Simulation summary

vdW-DF-C09 run on TaTi8 (I4/mmm, No. 139), (110) slab, t_film = 6.1 Å (remark: doubtful: it includes the strain energy of another functional's geometry) finished: surface energy γ = 2.07 J/m²
rMS-RPBEl run on HfN6NbZr4 (P3m1, No. 156), neutral Zr-site vacancy (V(Zr)) (site 3 of 4), 36-atom host supercell finished: DOS within ~0.4 eV of EF = 0.282 states/eV per atom
BEEF-vdW run on NbTaTi3, film with its surfaces parallel to the (110) planes, around 10 Å in thickness, indices relative to the ordered structure's axes finished: WF = 3.79 eV
HSE06 run on CsMoO3 (P21/m, No. 11), (110) slab, t_film = 8.0 Å finished: largest local spin magnetic moment μ_spin = 0.936 μ_B